Calculated properties

Ag2Cs2Se4Zr (C222, no. 21) by HSE06 → calculated band gap 2.73 eV
AcNa3O6Tl2 (C2/m, no. 12) by HSE06 → calculated band gap 1.82 eV
Ca3CdS4 (P4/mmm) by r²SCAN → calculated band gap 2.11 eV
HfNb2Se2Te4 (P3m1, no. 156) by HSE06 → calculated band gap 0.00 eV